First-principles data

B4As3P (P-43m) by DFT (LDA) => hole eff. mass (directional harmonic avg.) 0.256 m0, Hill shear modulus 141.5 GPa, E_Hill 326.0 GPa, maximum zone-centre phonon frequency ω_max of the modelled cell 762.4 cm-1, E_mix (ref. BP and BAs, both F-43m) 9.865 meV per atom, polycrystalline Poisson's ratio ν (Hill average) 0.152
Be3MgS2Te2 (Amm2) by DFT-r2SCAN (remark: without LO-TO splitting) => maximum zone-center phonon frequency (no LO-TO splitting) 547 cm-1
AlCdAsS (R3m) by DFT-HSE06 => conduction-band effective mass 0.16 m0
GaIrMg (I4mm), (001) biaxial strain, ε = -1% by DFT-HSE06 => calculated E_gap 0.0 eV